First-principles data

| crystal | symmetry | system | method | result |
|---|---|---|---|---|
| Fe4Pt3Ni | Pmmm | - | HSE | longitudinal speed of sound in a polycrystal 4.441 km/s; transverse speed of sound in a polycrystal 2.143 km/s; elastic Debye temperature 299.7 K |
| trigonal Sr₃Cu₂Zn₂Sb₄ | P3̄m1, trigonal | - | GGA-PBEsol | lattice constant a 4.481 Å; lattice constant c 16.32 Å; density 5.899 g/cm³; mean distance to the nearest neighbour 2.824 Å |
| triclinic C₆H₂B₂Cl₂O₄ | P1̄, triclinic | at 2 gigapascals | rVV10 | calculated smallest direct gap 3.367 eV |
| hexagonal CoCN₂ (cobalt carbodiimide) | P6₃/mmc, hexagonal | - | GGA-PBEsol | elastic constant C33 592.5 GPa; elastic constant C44 58.39 GPa; Poisson's ratio (Hill average) 0.332; longitudinal speed of sound in a polycrystal 7.725 km/s; transverse speed of sound in a polycrystal 3.876 km/s; elastic Debye temperature 632.8 K |
| orthorhombic SrIrRu | Imma, orthorhombic | - | r²SCAN | bulk modulus 145 GPa |
| Ge2H4O2SSe | Pc | - | HSE06+D3 | calculated band gap 3.27 eV |
| Ti5W3CN3 | Imm2 | at 2 GPa | r²SCAN | longest distance from N to its first shell of neighbours 2.135 Å; change in volume -0.763 % |
| rhombohedral Sc₄RhAu₂Ga | R3̄m, rhombohedral | at 4.5 gigapascals | r²SCAN | lattice constant a 4.674 Å; lattice constant c 22.80 Å; density 8.621 g/cm³; mean distance to the nearest neighbour 2.798 Å; shortest distance from Au to its first shell of neighbours 2.794 Å; longest distance from Au to its first shell of neighbours 3.371 Å |